At the r2SCAN level, UMnGa5 [P4/mmm] shows a plasma frequency ω$_p$ of 3.46 eV, an RMS Fermi velocity of 4.67 ×10⁵ m/s, an interconnect figure of merit ρλ of 20.5 ×10⁻¹⁶ Ω m², a lowest free-carrier plasma energy of 3.26 eV, a maximum Drude plasma frequency of 3.84 eV and a ρλ along the most favorable axis of 16.9 ×10⁻¹⁶ Ω m². At the r2SCAN level, Pt9Zn2Ga [P4/mmm] shows a plasma frequency ω$_p$ of 5.36 eV, an RMS Fermi velocity of 4.57 ×10⁵ m/s, an interconnect figure of merit ρλ of 8.70 ×10⁻¹⁶ Ω m², a lowest free-carrier plasma energy of 4.82 eV, a maximum Drude plasma frequency of 5.61 eV and a ρλ along the most favorable axis of 7.94 ×10⁻¹⁶ Ω m². According to r2SCAN, FeCuZn [I4mm, #107] has a plasma frequency ω$_p$ of 7.00 eV, an RMS Fermi velocity of 7.23 ×10⁵ m/s, an interconnect figure of merit ρλ of 8.65 ×10⁻¹⁶ Ω m², a lowest free-carrier plasma energy of 6.92 eV, a maximum Drude plasma frequency of 7.14 eV and a ρλ along the most favorable axis of 8.22 ×10⁻¹⁶ Ω m². At the r2SCAN level, BaIn2Ga2 [I4/mmm] shows a plasma frequency ω$_p$ of 5.01 eV, an RMS Fermi velocity of 9.19 ×10⁵ m/s, an interconnect figure of merit ρλ of 19.0 ×10⁻¹⁶ Ω m², a lowest free-carrier plasma energy of 3.69 eV, a maximum Drude plasma frequency of 5.55 eV and a ρλ along the most favorable axis of 15.8 ×10⁻¹⁶ Ω m². According to r2SCAN, NbMoRhPt [Pmmm, #47] has a plasma frequency ω$_p$ of 6.50 eV, an RMS Fermi velocity of 7.28 ×10⁵ m/s, an interconnect figure of merit ρλ of 8.84 ×10⁻¹⁶ Ω m², a lowest free-carrier plasma energy of 6.39 eV, a maximum Drude plasma frequency of 6.56 eV and a ρλ along the most favorable axis of 8.50 ×10⁻¹⁶ Ω m². At the r2SCAN level, YScP2 [R-3m] shows a plasma frequency ω$_p$ of 2.27 eV, an RMS Fermi velocity of 6.76 ×10⁵ m/s, an interconnect figure of merit ρλ of 65.4 ×10⁻¹⁶ Ω m², a lowest free-carrier plasma energy of 2.26 eV, a maximum Drude plasma frequency of 2.29 eV and a ρλ along the most favorable axis of 64.6 ×10⁻¹⁶ Ω m². According to r2SCAN, Y$_2$Ni$_4$GaSi$_3$ [P$\bar{4}$m2, #115] has a plasma frequency ω$_p$ of 4.61 eV, an RMS Fermi velocity of 4.76 ×10⁵ m/s, an interconnect figure of merit ρλ of 11.5 ×10⁻¹⁶ Ω m², a lowest free-carrier plasma energy of 3.40 eV, a maximum Drude plasma frequency of 5.11 eV and a ρλ along the most favorable axis of 9.33 ×10⁻¹⁶ Ω m². According to r2SCAN, La2FeGe2 [C2/m] has a plasma frequency ω$_p$ of 0.96 eV, an RMS Fermi velocity of 1.76 ×10⁵ m/s, an interconnect figure of merit ρλ of 106 ×10⁻¹⁶ Ω m², a lowest free-carrier plasma energy of 0.73 eV, a maximum Drude plasma frequency of 1.19 eV and a ρλ along the most favorable axis of 69.8 ×10⁻¹⁶ Ω m². According to r2SCAN, La$_2$AgAl$_4$Si$_3$ [P$\bar{4}$m2, #115] has a plasma frequency ω$_p$ of 3.92 eV, an RMS Fermi velocity of 5.69 ×10⁵ m/s, an interconnect figure of merit ρλ of 19.3 ×10⁻¹⁶ Ω m², a lowest free-carrier plasma energy of 3.66 eV, a maximum Drude plasma frequency of 4.39 eV and a ρλ along the most favorable axis of 15.3 ×10⁻¹⁶ Ω m². At the r2SCAN level, HfTi$_2$Ni$_2$Pd$_2$As$_4$ [Pm, #6] shows a plasma frequency ω$_p$ of 0.87 eV, an RMS Fermi velocity of 2.08 ×10⁵ m/s, an interconnect figure of merit ρλ of 142 ×10⁻¹⁶ Ω m², a lowest free-carrier plasma energy of 0.61 eV, a maximum Drude plasma frequency of 1.12 eV and a ρλ along the most favorable axis of 84.1 ×10⁻¹⁶ Ω m². At the r2SCAN level, Ca$_3$Pd$_6$In$_2$ [Im$\bar{3}$m, #229] shows a plasma frequency ω$_p$ of 3.26 eV, an RMS Fermi velocity of 4.67 ×10⁵ m/s and an interconnect figure of merit ρλ of 23.0 ×10⁻¹⁶ Ω m². At the r2SCAN level, MgRhB [P6$_2$22, #180] shows a plasma frequency ω$_p$ of 2.05 eV, an RMS Fermi velocity of 3.00 ×10⁵ m/s, an interconnect figure of merit ρλ of 37.2 ×10⁻¹⁶ Ω m², a lowest free-carrier plasma energy of 1.69 eV, a maximum Drude plasma frequency of 2.21 eV and a ρλ along the most favorable axis of 31.2 ×10⁻¹⁶ Ω m². At the r2SCAN level, η-carbide-type Ti$_4$Ir$_2$O shows a plasma frequency ω$_p$ of 1.92 eV, an RMS Fermi velocity of 1.57 ×10⁵ m/s, an interconnect figure of merit ρλ of 24.6 ×10⁻¹⁶ Ω m² and a spin polarisation of the current of 10 %. According to r2SCAN, Rh6InGa5 [Cmmm] has a plasma frequency ω$_p$ of 4.83 eV, an RMS Fermi velocity of 5.98 ×10⁵ m/s, an interconnect figure of merit ρλ of 15.0 ×10⁻¹⁶ Ω m², a lowest free-carrier plasma energy of 4.76 eV, a maximum Drude plasma frequency of 4.89 eV and a ρλ along the most favorable axis of 14.5 ×10⁻¹⁶ Ω m². At the r2SCAN level, V$_3$Ru$_4$Ga [Pmmm, #47] shows a plasma frequency ω$_p$ of 3.95 eV, an RMS Fermi velocity of 3.06 ×10⁵ m/s, an interconnect figure of merit ρλ of 11.0 ×10⁻¹⁶ Ω m², a lowest free-carrier plasma energy of 2.31 eV, a maximum Drude plasma frequency of 4.64 eV and a ρλ along the most favorable axis of 8.18 ×10⁻¹⁶ Ω m². At the r2SCAN+rVV10 level, GeIrS$_4$ [C2/m, #12] shows a plasma frequency ω$_p$ of 2.62 eV, an RMS Fermi velocity of 2.45 ×10⁵ m/s, an interconnect figure of merit ρλ of 18.8 ×10⁻¹⁶ Ω m², a lowest free-carrier plasma energy of 1.65 eV, a maximum Drude plasma frequency of 3.11 eV and a ρλ along the most favorable axis of 14.0 ×10⁻¹⁶ Ω m².